DFT results

formula & symmetry & method & bandgap calculated with spin–orbit coupling (SOC) [eV] \\
\hline
NiNTe & P2₁/c, #14 & HSE06 & 0.00 \\
CaMo₆Te₆ & P6̄, #174 & HSE06 & 0.00 \\
Pd₄Au₃Ga & I4/mmm, #139 & HSE06 & 0.00 \\
Li₂MgSbH & P4/mmm, #123 & HSE06 & 0.00 \\
Nb4W5 & I4/mmm & r²SCAN & 0.00 \\
Ni6GeTe2 & I4mm & r²SCAN & 0.00 \\
Hf₂MnCo₂ & Immm, #71 & r²SCAN & 0.00 \\
Mn₂PdPt₉ & P4/mmm, #123 & r²SCAN & 0.00 \\
SrAg₃Sb₂ & C2/m, #12 & r²SCAN+rVV10 & 0.00 \\
Sn2TaNbTe4 & P-6m2 & HSE06 & 0.00 \\
Sc2Pt3Al9 & C2/c & r²SCAN & 0.00 \\
Pd₃AuBi & P2₁/m, #11 & r²SCAN & 0.00 \\